Simulation summary

LAK on r2SCAN geometries run on amorphous oxide with a metal composition of In:Ga:Zn = 1:1:2, O atom (bonded to 1 Ga and 2 Zn; 3.37 Å from the defect) at interstitial H (charge -1; as H on metal; nearest metals Zn at 1.6 Å, Zn at 1.9 Å, Ga at 2.5 Å, Zn at 2.6 Å and Ga at 3.0 Å) (remark: such values missed their lab check; a learned potential made the glass; usually not the lowest form at this charge) finished: quadrupole coupling C_Q of ¹⁷O = 4.77 MHz
HSE06 on r2SCAN geometries run on amorphous oxide with a metal composition of In:Ga:Zn = 3:2:1, O atom (bonded to 1 In, 1 Ga and 1 Zn; 3.77 Å from the defect) at an O vacancy (charge +2; the missing O was bonded to 1 In, 1 Ga and 1 Zn; nearest metals Ga at 2.1 Å, Zn at 2.1 Å, In at 2.2 Å, Ga at 3.1 Å and Ga at 3.3 Å) (remark: such values missed their lab check; a learned potential made the glass) finished: quadrupole coupling C_Q of ¹⁷O = 5.35 MHz
HSE06 on r2SCAN geometries run on amorphous oxide with a metal composition of In:Ga:Zn = 1:4:1, O atom (bonded to 1 In and 3 Zn; 3.62 Å from the defect) at interstitial H (charge -1; as H on metal; nearest metals Ga at 1.6 Å, Zn at 2.4 Å, Ga at 2.8 Å, Zn at 2.9 Å and Ga at 3.0 Å) (remark: such values missed their lab check; a learned potential made the glass; usually not the lowest form at this charge) finished: quadrupole coupling C_Q of ¹⁷O = 2.24 MHz
r²SCAN run on amorphous indium-gallium oxide (1:2 In:Ga), O atom (bonded to 1 In and 2 Ga; to 1 In and 3 Ga without the defect; 3.33 Å from the defect) at an O vacancy holding one H (charge +1; as H on metal; the missing O was bonded to 1 In and 2 Ga; nearest metals Ga at 1.8 Å, Ga at 1.9 Å, In at 2.1 Å, Ga at 3.0 Å and Ga at 3.3 Å) (remark: such values missed their lab check; a learned potential made the glass) finished: quadrupole coupling C_Q of ¹⁷O = 3.02 MHz, field-gradient asymmetry η = 0.18
r²SCAN run on amorphous oxide with a metal composition of In:Ga:Zn = 10:1:1, O atom (bonded to 3 In and 1 Zn; 2.68 Å from the defect) at interstitial H (charge -1; as H on metal; nearest metals In at 1.9 Å, In at 2.2 Å, Ga at 2.9 Å, Zn at 2.9 Å and In at 3.1 Å) (remark: such values missed their lab check; a learned potential made the glass; usually not the lowest form at this charge) finished: quadrupole coupling C_Q of ¹⁷O = 3.62 MHz, field-gradient asymmetry η = 0.27
r²SCAN run on amorphous indium-zinc oxide (1:3 In:Zn), O atom (bonded to 1 In and 3 Zn; 3.34 Å from the defect) at an O vacancy holding one H (charge +1; as H on metal; the missing O was bonded to 2 In and 2 Zn; nearest metals Zn at 1.9 Å, Zn at 2.2 Å, In at 2.4 Å, In at 2.4 Å and Zn at 3.1 Å) (remark: such values missed their lab check; a learned potential made the glass) finished: quadrupole coupling C_Q of ¹⁷O = -2.64 MHz, field-gradient asymmetry η = 0.39
LAK on r2SCAN geometries run on amorphous gallium-zinc oxide (1:1 Ga:Zn), O atom (bonded to 1 Ga and 2 Zn at 1.86 to 2.04 Å), no defects, quench #4 (remark: such values missed their lab check; a learned potential made the glass) finished: quadrupole coupling C_Q of ¹⁷O = 4.17 MHz
r²SCAN run on amorphous oxide with a metal composition of In:Ga:Zn = 1:2:1, O atom (bonded to 1 In, 1 Ga and 1 Zn; 3.37 Å from the defect) at an O vacancy holding one H (charge -1; as H on metal; the missing O was bonded to 1 In and 2 Zn; nearest metals Zn at 1.7 Å, Zn at 1.9 Å, In at 2.3 Å, Ga at 3.3 Å and Ga at 3.7 Å) (remark: such values missed their lab check; a learned potential made the glass; metals trap two of the electrons, and in HSE06 such forms are almost never as stable as charge +1) finished: quadrupole coupling C_Q of ¹⁷O = 4.44 MHz, field-gradient asymmetry η = 0.82
HSE06 on r2SCAN geometries run on amorphous oxide with a metal composition of In:Ga:Zn = 5:1:6, O atom (bonded to 2 In and 1 Ga; 3.75 Å from the defect) at an O vacancy with one H 3.3 Å away (charge -1; as H on metal; the missing O was bonded to 2 In and 2 Zn; the metals nearest to the vacant site are In at 1.6 Å, Zn at 1.8 Å, Zn at 2.0 Å, Zn at 2.3 Å and Zn at 3.6 Å) (remark: such values missed their lab check; a learned potential made the glass; it may ionize in a larger cell; metals trap two of the electrons, and in HSE06 such forms are almost never as stable as charge +1) finished: quadrupole coupling C_Q of ¹⁷O = -5.81 MHz
LAK on r2SCAN geometries run on amorphous oxide with a metal composition of In:Ga:Zn = 1:1:4, O atom (neighbours Zn at 1.96 Å (which has 4 O), Zn at 1.99 Å (3 O), In at 2.11 Å (5 O), In at 2.46 Å (6 O); 3.05 Å from the defect) at interstitial H (charge -1; as H on metal; nearest metals Zn at 1.6 Å, Zn at 1.7 Å, Ga at 3.0 Å, Ga at 3.1 Å and Zn at 3.6 Å) (remark: such values missed their lab check; a learned potential made the glass; usually not the lowest form at this charge) finished: quadrupole coupling C_Q of ¹⁷O = 1.70 MHz, field-gradient asymmetry η = 0.72
LAK on r2SCAN geometries run on amorphous In-Ga-Zn oxide (In:Ga:Zn = 3:1:1), O atom (bonded to 1 In, 1 Ga and 1 Zn; 2.36 Å from the defect) at interstitial H (charge -1; as a hydroxyl; nearest metals Ga at 2.5 Å, In at 2.6 Å, In at 2.7 Å, Zn at 2.8 Å and In at 2.8 Å) (remark: such values missed their lab check; a learned potential made the glass; it may ionize in a larger cell; metals trap two of the electrons, and in HSE06 such forms are almost never as stable as charge +1) finished: quadrupole coupling C_Q of ¹⁷O = 5.11 MHz
LAK on r2SCAN geometries run on amorphous indium-gallium oxide (3:1 In:Ga), O atom (bonded to 2 In and 1 Ga at 1.82 to 2.13 Å), no defects, quench #7 (remark: such values missed their lab check; a learned potential made the glass) finished: quadrupole coupling C_Q of ¹⁷O = 5.04 MHz
LAK on r2SCAN geometries run on amorphous indium-gallium oxide (2:1 In:Ga), O atom (bonded to 2 In and 1 Ga; 2.98 Å from the defect) at interstitial H (charge +1; as a hydroxyl; nearest metals In at 2.6 Å, In at 2.6 Å, In at 2.8 Å, Ga at 2.8 Å and Ga at 3.0 Å) (remark: such values missed their lab check; a learned potential made the glass) finished: quadrupole coupling C_Q of ¹⁷O = 4.15 MHz
LAK on r2SCAN geometries run on amorphous indium-gallium oxide (1:1 In:Ga), O atom (bonded to 4 In and 1 Ga; 3.23 Å from the defect) at an O vacancy holding one H (charge -1; as H on metal; the missing O was bonded to 1 In and 2 Ga; nearest metals Ga at 1.6 Å, Ga at 1.6 Å, In at 2.3 Å, In at 3.4 Å and Ga at 3.6 Å) (remark: such values missed their lab check; a learned potential made the glass; metals trap two of the electrons, and in HSE06 such forms are almost never as stable as charge +1; the sign means little, as η is near 1) finished: quadrupole coupling C_Q of ¹⁷O = 1.85 MHz
LAK on r2SCAN geometries run on amorphous In-Ga-Zn oxide (In:Ga:Zn = 5:1:3), O atom (bonded to 1 In and 3 Zn; 3.82 Å from the defect) at interstitial H (charge +1; as a hydroxyl; nearest metals In at 2.5 Å, Ga at 2.5 Å, Zn at 2.9 Å, In at 2.9 Å and In at 3.1 Å) (remark: such values missed their lab check; a learned potential made the glass; includes a lasting rearrangement of the glass) finished: quadrupole coupling C_Q of ¹⁷O = 3.32 MHz
LAK on r2SCAN geometries run on amorphous In-Ga-Zn oxide (In:Ga:Zn = 2:3:1), O atom (bonded to 1 In and 2 Ga; 3.23 Å from the defect) at interstitial H (charge +1; as a hydroxyl; nearest metals Ga at 2.3 Å, Ga at 2.6 Å, In at 2.6 Å, In at 3.0 Å and Ga at 3.0 Å) (remark: such values missed their lab check; a learned potential made the glass) finished: quadrupole coupling C_Q of ¹⁷O = 3.77 MHz
r²SCAN run on amorphous indium-zinc oxide (2:1 In:Zn), O atom (bonded to 3 In and 1 Zn; 3.91 Å from the defect) at interstitial H (charge +1; as a hydroxyl; nearest metals Zn at 2.4 Å, Zn at 2.5 Å, In at 2.6 Å, Zn at 2.6 Å and Zn at 3.0 Å) (remark: such values missed their lab check; a learned potential made the glass) finished: quadrupole coupling C_Q of ¹⁷O = -2.51 MHz, field-gradient asymmetry η = 0.16
LAK on r2SCAN geometries run on amorphous oxide with a metal composition of In:Ga:Zn = 2:1:3, O atom (bonded to 1 In and 2 Ga at 1.83 to 2.23 Å), no defects, quench #4 (remark: such values missed their lab check; a learned potential made the glass) finished: quadrupole coupling C_Q of ¹⁷O = 3.60 MHz
r²SCAN run on amorphous In-Zn oxide (In:Zn = 1:1), O atom (bonded to 1 In and 3 Zn; 3.22 Å from the defect) at an O vacancy (charge 0; the missing O was bonded to 2 In and 2 Zn; nearest metals Zn at 1.7 Å, In at 1.8 Å, In at 2.1 Å, Zn at 2.3 Å and Zn at 3.0 Å) (remark: such values missed their lab check; a learned potential made the glass) finished: quadrupole coupling C_Q of ¹⁷O = 2.56 MHz, field-gradient asymmetry η = 0.43
LAK on r2SCAN geometries run on amorphous In-Ga-Zn oxide (In:Ga:Zn = 2:1:1), O atom (bonded to 3 In and 1 Zn; 3.18 Å from the defect) at an O vacancy with one H 2.1 Å away (charge -1; as H on metal; the missing O was bonded to 2 Ga and 1 Zn; the metals nearest to the vacant site are Ga at 1.6 Å, Zn at 1.9 Å, Ga at 1.9 Å, Ga at 2.7 Å and Zn at 3.4 Å) (remark: such values missed their lab check; a learned potential made the glass; it may ionize in a larger cell; metals trap two of the electrons, and in HSE06 such forms are almost never as stable as charge +1) finished: quadrupole coupling C_Q of ¹⁷O = -2.64 MHz
r²SCAN run on low-density a-InGaZnO4 (ρ = 5.53 g/cm³), O atom (bonded to 1 Ga and 2 Zn; to 1 Ga and 3 Zn without the defect; 3.27 Å from the defect) at interstitial H (charge +1; as a hydroxyl; nearest metals Zn at 2.4 Å, Ga at 2.7 Å, Zn at 2.8 Å, Ga at 2.8 Å and Zn at 2.9 Å) (remark: such values missed their lab check; a learned potential made the glass) finished: quadrupole coupling C_Q of ¹⁷O = 3.85 MHz, field-gradient asymmetry η = 0.38
LAK on r2SCAN geometries run on amorphous gallium-zinc oxide (2:1 Ga:Zn), O atom (bonded to 1 Ga and 2 Zn; 2.94 Å from the defect) at an O vacancy holding one H (charge +1; as H on metal; the missing O was bonded to 2 Ga and 1 Zn; nearest metals Ga at 1.6 Å, Zn at 1.9 Å, Ga at 2.1 Å, Zn at 3.4 Å and Zn at 3.7 Å) (remark: such values missed their lab check; a learned potential made the glass) finished: quadrupole coupling C_Q of ¹⁷O = -5.03 MHz
LAK on r2SCAN geometries run on amorphous oxide with a metal composition of In:Ga:Zn = 2:1:2, O atom (bonded to 1 In, 1 Ga and 2 Zn; 3.02 Å from the defect) at an O vacancy (charge 0; the missing O was bonded to 2 In and 1 Ga; nearest metals In at 1.5 Å, In at 2.0 Å, Ga at 2.1 Å, Ga at 3.2 Å and Zn at 3.4 Å) (remark: such values missed their lab check; a learned potential made the glass) finished: quadrupole coupling C_Q of ¹⁷O = 1.54 MHz
HSE06 on r2SCAN geometries run on amorphous Ga-Zn oxide (Ga:Zn = 1:5), O atom (bonded to 4 Zn; 3.37 Å from the defect) at an O vacancy (charge +2; the missing O was bonded to 4 Zn; nearest metals Zn at 2.3 Å, Zn at 2.4 Å, Zn at 2.6 Å, Zn at 3.3 Å and Zn at 3.4 Å) (remark: such values missed their lab check; a learned potential made the glass; the sign means little, as η is near 1) finished: quadrupole coupling C_Q of ¹⁷O = 3.54 MHz